formula; method; remark; bond dissociation energy at 0 K [eV]
reaction Hf(GeH₃)Cl₃(g) → Hf(GeH₃)Cl₂(g) + Cl(g); ωB97M-V//ωB97X-D3(BJ); not checked against measurements; 5.42